r2SCAN predicts that LaCr₄N₄ (#87) has a volume of 11.2 Å³/atom.
r2SCAN predicts that Zr₂SnSb₃ (#115) has a shear modulus of 43.5 GPa, a Young's modulus of 113 GPa, a Poisson ratio of 0.29, a density of 7.61 g/cm³, a hydrostatic bulk modulus of 91.3 GPa and a universal anisotropy index of 1.5.
r2SCAN+rVV10 gives Ba₂PrPaS₆ (#14) a volume of 28.7 Å³/atom.
r2SCAN shifted to the HSE06 gap predicts that Ba₂SmRuO₆ (#225) has a direct absorption at 589 nm of 0.00 per μm and an efficiency of an ideal solar cell 0.5 μm thick by direct absorption of 5.3 %.